First-principles data

formula	space group	method	result
Cu2Se (dicopper selenide)	No. 12	r²SCAN+rVV10	real dielectric function ε1(633 nm) 8.6; absorptive part ε2 of the complex permittivity for 633 nm light 16
Cu4MgSb2	No. 136	DFT-r2SCAN	ε2^inter(3 eV) 16; ε2^inter(5 eV) 7.1
Ca3VBr8	R-3m	DFT-HSE06	size of the largest magnetic moment inside any vanadium atomic sphere 2.63 μB
AsC2GeTa4	No. 187	DFT-r2SCAN	Fermi-level density of states 0.23 per eV per atom
AuCsF6K	No. 8	DFT-r2SCAN	V/N 18 Å³/atom
La2PSb	No. 166	r²SCAN+rVV10	Fermi-level density of states 0.082 per eV per atom
Cr3GeNa3Se8	No. 166	DFT-r2SCAN	ab-plane hole mass 0.67 m₀; mh* (∥ c) 14 m₀
Cs2F5KORu	No. 107	DFT-r2SCAN	Cs-site Vzz -1.33 ×10²¹ V/m²; asymmetry parameter η of the Cs EFG tensor 0.65; magnitude of the Cs quadrupole coupling constant 0.110 MHz; highest ν_NQR(Cs) 0.023 MHz; K-site Vzz -0.40 ×10²¹ V/m²; asymmetry parameter η of the K EFG tensor 0.01
Al3Ir2NiSc2Ti	No. 38	DFT-r2SCAN	CIELAB lightness 77; CIE a* 1; CIELAB b* 0.00; C*ab 1
AgBr3ClTl2	No. 38	r²SCAN+rVV10	mean Bader charge on thallium atoms 0.71 e; mean Bader charge on silver atoms 0.64 e; mean Bader charge on bromine atoms -0.49 e; mean Bader charge on chlorine atoms -0.60 e
KNaAl2O(AsO4)2	Pnma	DFT-HSE06	calculated minimum direct band gap 5.77 eV; calculated band gap with SOC 5.77 eV
In3O7Sb	No. 63	DFT-r2SCAN	Sb 5p orbital occupancy per atom 1.0; centre of gravity of the occupied Sb 5p states with respect to the top of the valence band -4.75 eV; O 2p orbital occupancy per atom 5.0; centre of gravity of the occupied O 2p states with respect to the top of the valence band -2.47 eV
Bi2Ca2O7	No. 74	DFT-HSE06	calculated minimum direct band gap 1.90 eV; calculated band gap with SOC 1.92 eV; calculated SOC-corrected minimum direct gap 1.92 eV
C14H11NO	No. 2	r²SCAN+rVV10	magnitude of the N quadrupole coupling constant 3.16 MHz; highest ν_NQR(N) 2.77 MHz
Fr2Mg2S3	No. 12	DFT-HSE06	calculated bandgap energy 3.1 eV
CrIr2Zn	No. 123	DFT-r2SCAN	formation energy -0.3 eV atom⁻¹
Ga2LaRu	No. 11	DFT-r2SCAN	CIELAB lightness 78; CIE a* -1; CIELAB b* 3; C*ab 4
Ag8TiSe6	Pmn21	DFT-r2SCAN	mean Bader atomic volume of silver 20.2 Å^3; mean Bader atomic volume of titanium 11.0 Å^3; mean Bader atomic volume of selenium 27.5 Å^3
Ba3In9Pd2	No. 71	DFT-r2SCAN	resistivity × MFP, worst axis 40.5 ×10⁻¹⁶ Ω m²
Ge6La11Pd4	No. 12	DFT-r2SCAN	formation energy -0.9 eV atom⁻¹
AlInLi2Te4	No. 82	r²SCAN+rVV10	electron effective mass 0.57 m₀
Ga3NbTi5	No. 193	DFT-r2SCAN	magnitude of the Ga quadrupole coupling constant 9.24 MHz; highest ν_NQR(Ga) 4.67 MHz
Br4Cl2SeTl2	No. 139	r²SCAN+rVV10 shifted to the HSE06 gap	no(589 nm) 2.90; real part of the refractive index for E ∥ c at 589 nm 2.58
Ho4In20Ni11	No. 12	DFT-r2SCAN	formation energy -0.4 eV atom⁻¹
SrAu5Ge2	Immm	DFT-r2SCAN	Sr-site Vzz 2.96 ×10²¹ V/m²; asymmetry parameter η of the Sr EFG tensor 0.41; magnitude of the Sr quadrupole coupling constant 21.9 MHz; highest ν_NQR(Sr) 3.59 MHz; Ge-site Vzz 8.46 ×10²¹ V/m²; asymmetry parameter η of the Ge EFG tensor 0.53
Ca2HfN4Ti	No. 10	DFT-r2SCAN	single-crystal elastic constant C44 130 GPa; single-crystal elastic constant C55 131 GPa; single-crystal elastic constant C66 146 GPa; single-crystal elastic constant C15 -7.5 GPa; single-crystal elastic constant C25 6.6 GPa; single-crystal elastic constant C35 -0.3 GPa
CoPt2V	No. 123	r²SCAN+SOC	magneto-crystalline anisotropy energy density K_MCA -1.93 MJ/m³; magnetic anisotropy energy (MAE) -0.33 meV per magnetic atom
Ho7Rh3	No. 186	DFT-r2SCAN	λ_dip (reflectance) 520 nm; reflectance at the dip 49 %
CdNiO4Pb	No. 74	r²SCAN+U	distance between the nearest nickel and oxygen atoms 2.10 angstrom; distance between the nearest lead and oxygen atoms 2.14 angstrom; distance between the nearest cadmium and oxygen atoms 2.18 angstrom
Cl6RbSrTi	No. 9	r²SCAN+U+rVV10	volume magnetization μ0M 0.049 T
Cu3O16P4Sr3	No. 15	DFT-r2SCAN	calculated bandgap energy 1.1 eV
NaO4SiYb	No. 62	DFT-HSE06	calculated minimum direct band gap 4.88 eV